{"compound": "YScZrO5", "space_group": "P21/c, no. 14", "method": "r2SCAN", "density ρ [g/cm³]": 5.03, "energy above the convex hull of competing phases [meV/atom]": 33, "cohesive energy (E_coh) [eV atom⁻¹]": 7.31}
{"compound": "NaMn6O8(PO4)", "space_group": "I41/acd, no. 142", "method": "HSE06", "highest magnetic moment on any atom [μB]": 3.39, "saturation magnetization [T]": 1.35, "energy change from FM to the most stable non-FM ordering [meV per magnetic atom]": 13}
{"compound": "Y7Ge", "space_group": "Cmcm, no. 63", "method": "r2SCAN", "net magnetic moment μ [Bohr magnetons per atom]": 0.0}
{"compound": "Nb3Cr2In", "space_group": "P-1", "method": "r2SCAN", "volume [Å³/atom]": 17}
{"compound": "Be2SbO3F", "space_group": "R3, no. 146", "method": "HSE06", "theoretical band gap [eV]": 5.4}
{"compound": "Co2Au2Se5", "space_group": "P21/m, no. 11", "method": "r2SCAN+rVV10", "density ρ [g/cm³]": 8.35, "energy above the convex hull of competing phases [meV/atom]": 44, "cohesive energy (E_coh) [eV atom⁻¹]": 3.67, "density of states at the Fermi level [per eV per atom]": 0.33}
{"compound": "K5SiP3", "space_group": "P21/c, no. 14", "method": "LAK", "volume [Å³/atom]": 28}
{"compound": "TlAgCd2O4", "space_group": "P4/mmm, no. 123", "method": "r2SCAN", "theoretical band gap [eV]": 0.0}
{"compound": "Y2Cr3Sn5", "space_group": "Ibam", "method": "r2SCAN", "heat of formation [eV atom⁻¹]": -0.2}
{"compound": "VMn7C", "space_group": "P4/mmm, no. 123", "method": "r2SCAN", "density ρ [g/cm³]": 6.27, "energy above the convex hull of competing phases [meV/atom]": 56, "cohesive energy (E_coh) [eV atom⁻¹]": 3.96, "density of states at the Fermi level [per eV per atom]": 0.60}
{"compound": "Fe2Rh", "space_group": "Cmmm, no. 65", "method": "r2SCAN", "compression modulus [GPa]": 210}
{"compound": "Fe3CrC2O4F12", "space_group": "Cm, no. 8", "method": "r2SCAN+rVV10", "net magnetic moment μ [Bohr magnetons per atom]": 0.1}